Calculated properties

At the r²SCAN with half a core hole level, the mean spectrum of 8 random O atoms in a-InGaZnO4 at a low density of 5.24 g/cm³ (undefected host, quenched structure no. 1, broadening width 1 eV, energies corrected to reproduce the experimental peak in ZnO) (remark: such values missed their lab check; a learned potential made the glass) shows an O K-edge absorption threshold (taken at a cross-section of 0.25 Mb) of 531.76 eV, a spectral centroid Ec of the oxygen K-edge absorption in the range 528 to 548 eV of 538.88 eV, a position of the 1st of 2 absorption peaks at the O K edge of 534.4 eV and an E_peak (O K-edge XAS, 2nd of 2 peaks) of 536.7 eV.
At the rev-vdW-DF2 level, an ordered monolayer of the thiol C8H18S (R-SH → RS* + H*, R = octyl, H* on a surface anion) on bare rutile SnO2(110) (grafting density 3.11 molecules/nm², 2 per simulation cell) (remark: sensitive to the slab's thickness) shows a count of tail torsion angles in the gauche state of 0 per cell, an average number of molecule–surface bonds of 1 per molecule and a mean S_ads–Sn_surf bond length of 2.51 Å.
At the binary-encounter-Bethe (BEB) theory on Hartree-Fock orbitals with an ωB97M-V threshold level, gaseous Ti(NH2)(NMe2) (name: amido(dimethylamido)titanium) (remark: not checked against measurements; Hartree-Fock's electronic state may differ from DFT's; a structure keeps a stray imaginary mode) shows an ionization rate constant Kiz for Maxwellian electrons at Te = 2 eV of 1.1e-15 m³/s, an ionization rate constant Kiz for Maxwellian electrons at Te = 3 eV of 5.4e-15 m³/s, an ionization rate constant Kiz for Maxwellian electrons at Te = 5 eV of 2.6e-14 m³/s and an ionization rate constant Kiz for Maxwellian electrons at Te = 10 eV of 1.1e-13 m³/s.
According to rev-vdW-DF2, CH3N(CH)NH2 adsorbed on W(110) has a closest C(ads)–W(surf) contact of 2.14 Å, a closest N(ads)–W(surf) contact of 2.20 Å, a r_max(C–N), adsorbate-internal bonds of 1.49 Å and a N–N bond length in the adsorbate of 1.46 Å.
At the PBE0-D3(BJ) level, the gas-phase reaction WO2(OiPr)2 → WO2H(OiPr) + Me2CO (remark: not checked against measurements) shows a reaction enthalpy change, ΔH_rxn (298 K) of 173.0 kJ/mol and a reaction entropy at 298 K and 1 bar of 193 J/(mol K).
At the r²SCAN+rVV10 level, atomic F adsorbed on fluorinated wurtzite ZnO(10-10), with 11.9 F per nm² (coverage of 0.75 × 10¹⁴ cm⁻²) (remark: the gap nearly closes, so it's sensitive to the cell and method; the surface is metastable, as it has a lower form; a bond of the surface opens) shows a shortest bond length between an F atom of the adsorbate and an Zn atom of the surface of 2.03 Å.
At the DFT-HSE06 level, Ta-site Y (Y_{Ta}) in ferroelectric lithium metatantalate shows an Y–O nearest-neighbour bond length for charge +4 of 2.09 Å, an Y off-site displacement, q = +4 of 0.32 Å, an Y–O nearest-neighbour bond length for charge +3 of 2.08 Å, an Y off-site displacement, q = +3 of 0.13 Å, an Y–O nearest-neighbour bond length for charge +2 of 2.09 Å and an Y off-site displacement, q = +2 of 0.10 Å.
According to r²SCAN-D4/SMD//B3LYP-D4, the aqueous cleavage of the Ge-O bond of Ge(OH)2F-OGe(OH)3 (a cluster model of GeO2) by water (3 further explicit waters, in pure water, associative path) (remark: this method missed its lab check; the change with temperature is unreliable) has a log₁₀(k_TST/s⁻¹) per bond (pure H₂O, 80 °C) of 9.5 and a log₁₀(k_TST/s⁻¹) per bond (pure H₂O, 160 °C) of 8.3.